| Formula | System | Theory | Remark | Result |
|---|---|---|---|---|
| the reaction Ir(EtCp)(cod)* → Ir(cyclo[CH2CH2CHCHCH2CHCHCH])(EtCp)* + H* on Ir(100) | cod: 1,5-cyclooctadiene | r2SCAN+rVV10//rev-vdW-DF2 | the same calculation in rev-vdW-DF2 missed its lab check | transition-state energy relative to the adsorbed reactant 0.46 eV; transition-state energy relative to the gas-phase reactant -1.77 eV |
| hydroxylated β-Ga2O3(010) surface with 5.8 terminal and 5.8 bridging OH groups per nm² | adsorbed product of the step O-GaEt2* + O3 → O-GaEt(CH2CH2-OOOH)* (earlier: GaEt3 binds at O-H and loses Et as C2H6), at a coverage of 0.73/nm² | r2SCAN on r2SCAN+rVV10 geometries | the product may have lower forms | vacuum level (VL) shift due to the adsorbate, referenced to the adsorbate-free surface -0.13 eV |
| (111) face of bare platinum | ordered monolayer of the phosphonic acid C6H7O3P (R-PO(OH)2 → RPO3* + H2, R = phenyl), coverage 5 molecules nm⁻², 2 per surface cell | optB88-vdW on rev-vdW-DF2 geometries | not checked against measurements; noisy by about 0.05 eV | substrate work function before coating 5.98 eV |
| the reaction CH3CH(CH3)OH* → CH3CH(CH2)OH* + H* on Ru(0001) precovered with 1.3 dmbd per nm² | 1.59 nm² cell, dmbd: 2,3-dimethylbutadiene | RPBE//rev-vdW-DF2 | the clean surface's cell may differ in width | transition-state energy relative to that on the clean surface, both referenced to the gas phase 0.43 eV |
| mixed H/F-terminated Si(111) obtained by exchanging 5.2 H per nm² for F on the fully H-capped top Si atoms | one impact of a neutral 25 eV Ar atom, incident along the surface normal, on a trajectory passing 1.28 Å from the F atom 1.6 Å above the top and 1.25 Å from the Si atom 0.1 Å below the top, substrate at 0 K, at the moment of maximum force on the projectile | PBEsol on r2SCAN geometries | not checked against measurements; one trajectory, not a mean | P.E. w.r.t. the resting slab and a non-interacting projectile 4.35 eV |
| the aqueous conversion of [VO(SO4)(H2O)4] (distorted octahedral, doublet, ligand bound by 1 sulfuryl O) to [VO(SO4)(H2O)3] (octahedral, doublet, ligand bound by 2 sulfuryl O) | balanced by liquid water; ligand, in any protonation state: sulfate | r2SCAN-D4/SMD//B3LYP-D4 with no outer waters | not checked against measurements | ΔG° at 25 °C 2.0 kJ/mol |
| (101) surface of α-cristobalite SiO2 with 4.9 Q³ silanols per nm² | reaction Mg-O-H* + ZrCl4 → Mg-O-ZrCl3* + HCl (next cycle's ligand exchange; following O-H* + MgCp2 → O-Mg(C5H5)* + CpH and then O-Mg(C5H5)* + H2O → O-Mg(OH)* + CpH; the grafted Mg is bonded to two O and one OH of the surface), calculated in a cell of 1.63 square nanometers | r2SCAN+rVV10 | not checked against measurements; includes a rearrangement of the surface; other bonds change too; the reference surface relaxed to a lower form; the starting fragment isn't quite the equation's; the surface rearranged as it relaxed | adsorption energy E_ads of the reactant (negative = exothermic) -2.30 eV |
| CH4 adsorbate on D0₂₃-type ZrAl3(110), Al termination | - | r2SCAN+rVV10//rev-vdW-DF2 | the same calculation in rev-vdW-DF2 missed its lab check on binding energies | harmonic Gibbs free energy of adsorption at 10 Pa and 200 °C 0.66 eV; harmonic Gibbs free energy of adsorption at 10 Pa and 300 °C 0.81 eV; harmonic Gibbs free energy of adsorption at 10 Pa and 400 °C 0.95 eV |
| OH-terminated monoclinic ZrO2(001) (7.5 bridging OH nm⁻²) | band of the O-H stretch of weakly hydrogen-bonded OH bonded to two Zr (one mode per cell) at the reacting site after the step O-H* + MoO2Cl2 → O-MoO2Cl* + HCl, cell covering 1.1 square nanometres | rev-vdW-DF2 | such values missed their lab check in r2SCAN+rVV10; the product may have lower forms | harmonic vibrational wavenumber ν̃ 3579 1/cm |
| GaAs | oxygen–oxygen defect pair (O_{As}–O_{As}), charge +2, C2v symmetry, atom: the other of the defect's two O, with 3 Ga as neighbours | DFT-r2SCAN | - | single-atom spring constant k_max along the stiffest direction with all other atoms clamped 9.86 eV/Å²; intermediate principal value of the onsite force-constant tensor Φ_ii (all other atoms clamped) 8.54 eV/Å²; minimum principal value of the onsite force-constant tensor Φ_ii (all other atoms clamped) 4.16 eV/Å² |
| the reaction Mo(NH3)P(PF3)3* → Mo(NH3)P(PF3)2* + PF3* on Mo/N-terminated β-Mo2N(001) | - | optB88-vdW//rev-vdW-DF2 | this method puts whole depositions too far uphill | reaction energy at infinite separation of the adsorbed species -0.92 eV |
| cubic Y2O3 | tin substitutional on yttrium, charge 0, spin 1/2, on the Y site with 6 O at a mean 2.28 Å, about S6 symmetry, nucleus: O with 3 Y at 2.26 to 2.33 Å and 1 Sn at 2.27 Å, 2.27 Å from the atom with the most spin, mean of 6 alike | DFT-HSE06 | this charge is never the stable one | ¹⁷O principal hyperfine coupling constant (smallest in magnitude) -62.7 MHz; intermediate-magnitude principal value of the ¹⁷O hyperfine tensor -62.9 MHz; principal component of A(¹⁷O) with the largest absolute value -96.6 MHz; A_iso^core(¹⁷O) 8.19 MHz |